Calculated properties

Compound, Symmetry, System, Theory, Remark, Result, experimental value
aluminum zirconium carbide AlZrC2, "R-3m, #166", -, PBEsol, -, "bulk resistivity × MFP, directional mean 7.872 10⁻¹⁶ Ω m²; ρ0λ within the basal plane 7.470 10⁻¹⁶ Ω m²; ρλ along the c-axis 8.823 10⁻¹⁶ Ω m²; Poisson's ratio (Voigt–Reuss–Hill average) 0.318; longitudinal acoustic velocity (polycrystalline average) 7.796 km/s; S-wave velocity of the polycrystalline material 4.025 km/s", -
vanadium ruthenium nitride VRuN, "P4/nmm, #129", -, PET-OMAD-S (machine-learned potential), without LO-TO splitting, top zone-centre optical mode 598 cm-1, -
CdCl2, R-3m, at 1.5 GPa, PET-MAD-S 1.6+D3(BJ) (machine-learned potential), -, average lattice thermal conductivity at 300 K 3.285 W m⁻¹ K⁻¹; basal-plane (⊥ c) lattice thermal conductivity at T = 300 K 3.986 W m⁻¹ K⁻¹; c-axis lattice thermal conductivity at 300 K 1.882 W m⁻¹ K⁻¹; directionally averaged lattice thermal conductivity at 300 K without isotope scattering 3.322 W m⁻¹ K⁻¹, -
lanthanum platinum borocarbide, "I4/mmm, #139", -, PBEsol, -, phonon-limited basal-plane resistivity at 300 K 28.15 μΩ-cm; c-axis electron-phonon resistivity at 300 K 25.28 μΩ-cm; electron-phonon coupling strength λ 0.696; mean free path of electrons at 300 K 5.681 nm, -
c-boron nitride, -, under biaxial strain of -0.5% in the (001) plane, mBJ, -, calculated energy gap 5.7 eV, "unstrained BN (cubic, F-43m): band gap 6.4 eV"
TiAl, P4/nmm, 4 + 4 superlattice, PBEsol, -, DOS within ~0.4 eV of EF 0.888 states/eV per atom, -
alpha-KHF2, I4/mcm, at 16 GPa, PBEsol, -, dilatation ΔV/V -23.54 %, -
Be2C, Fm-3m, at 10 GPa, PBEsol, -, lattice constant a 4.246 Å; density ρ 2.606 g/cc; ⟨dNN⟩ 1.839 Å; shortest bond length from Be to its first coordination sphere 1.839 Å; first-shell Be bond distance (max.) 1.839 Å; dilatation ΔV/V -4.367 %, "Be2C (Fm-3m) at ambient pressure: density 2.42 g/cm³; Be2C (cubic, Fm-3m) at ambient pressure: a = 4.339 Å"
aluminum gallium phosphide AlGaP2, "R3m, #160", -, PW91, -, mh* (harmonic average over directions) 0.249 m_0, -
cubic BAs, F-43m, -, PET-OMat-S+D3(BJ) (machine-learned potential), -, average lattice thermal conductivity at 300 K 1073 W m⁻¹ K⁻¹; directionally averaged lattice thermal conductivity at 300 K without isotope scattering 1207 W m⁻¹ K⁻¹, "thermal conductivity 1000 W/(m K) (zincblende, single crystal, grown by CVT with NH4I)"
scandium aluminum nitride ScAlN2, "P3m1, #156", "(0001) in-plane biaxial strain of +2.4%, no out-of-plane cell relaxation", PBEsol, -, min. optical phonon freq. at Γ (imag. as negative) 216.3 cm-1, -
AlB2-type magnesium diboride, "P6/mmm, #191", -, PBEsol, doubtful, elastic tensor component C12 66.39 GPa, -